Simulation summary

compound & theory & result \\
\hline
antimony migrating across the O–Si(IV)–O unit around site 105 (144° and 167° Si–O–Si bridges) in SiO₂ glass with a single oxygen vacancy and an applied strain of +0.5% & PET-MAD (a learned potential) & form. energy w.r.t. the atom in c-Si 3.83 eV; reaction energy of the hop -1.07 eV \\
O on Ni/Cu/Ni(111) (ε = +3.5%) & PET-MAD (a learned potential) & O chemisorption energy at 1/4 ML -3.93 eV; differential O adsorption energy from 1/4 to 1/2 ML -2.96 eV; differential O adsorption energy from 1/2 to 1 ML -1.28 eV; ν_⊥(O) at 1/4 ML 511 cm-1 \\
B-doped a-Ti₀.₃₃(Si,Ge)0.67/Si₀.₅Ge₀.₅ contact (sample 4, dopant on Ge site 4 in plane 2, next to 1 Ti, 3 Ge and 1 Si) & a tunnelling model on r²SCAN (VASP, relaxed) & common logarithm of the specific contact resistance ρ_c in Ω·cm² -9.14 \\
Σ3(112) grain boundary in Cu with O at interstitial sites 1 and 3 & r²SCAN (our DFT code, on a learned potential's structure, mesh ang: 32) & energy of segregation per defect -0.978 eV; grain-boundary energy γ_GB -1.33 J/m^2 \\